Calculated properties

diamond-cubic Ge in Fd-3m, -0.75% biaxial strain in the (001) plane
functional: PBEsol on HSE06 bands+SOC
remark: doubtful
hole drift mobility perpendicular to the plane of strain (T = 300 K): 2876 cm² V⁻¹ s⁻¹
measured: unstrained Ge (Fd-3m): hole mobility = 1900 cm²/(V s) (bulk)